First-principles data

Compound	Symmetry	System	Method	Result	observed
In4Ga2P3As3	Cm	-	r2SCAN meta-GGA	lattice constant a 13.74 Å; unit cell dimension b 4.131 Å; lattice constant c 11.74 Å; theoretical density 5.053 g/cm3; mean nearest-neighbour distance 2.461 Å; lattice angle β of the conventional cell 115.3 deg	-
orthorhombic ordered Nb₀.₅Ta₀.₅Si	Pmm2	Ga(Si) defect (next to 2 Nb, 6 Si and 4 Ta), 6.25% Ga substitution	GGA-PBEsol	lattice constant a 3.232 Å; unit cell dimension b 3.990 Å; lattice constant c 4.854 Å; average distance from the dopant site to its 12 nearest neighbors 2.840 Å; volume change per atom 0.099 %	-
tetragonal ordered InP₀.₆As₀.₄	I4̄m2	-	GGA-PBE	lattice constant a 4.279 Å; lattice constant c 30.19 Å; theoretical density 4.907 g/cm3; mean nearest-neighbour distance 2.612 Å; smallest interatomic separation 2.592 Å	-
cubic In₄Sb₃N	P4̄3m	-	GGA-PBE	lattice constant a 6.224 Å; theoretical density 5.775 g/cm3; mean nearest-neighbour distance 2.499 Å; mean In NN distance 2.283 Å	-
cubic Si₄GeC₃	P4̄3m	-	r2SCAN meta-GGA	lattice constant a 4.660 Å	-
zinc-blende InSb	F-43m	-	GGA-PBEsol	lattice constant a 6.497 Å; theoretical density 5.730 g/cm3; mean nearest-neighbour distance 2.813 Å; smallest interatomic separation 2.813 Å	a = 6.5 Å (single crystal), density 5780 kg/m³ (zincblende, 298 K)
tetragonal NiCuAl₂	P4/mmm	-	GGA-PBE	lattice constant a 2.934 Å; lattice constant c 5.892 Å	-
monoclinic ordered Hf₀.₈Ti₀.₂C	C2/m	-	r2SCAN meta-GGA	lattice constant a 5.620 Å; unit cell dimension b 3.245 Å; lattice constant c 13.33 Å	-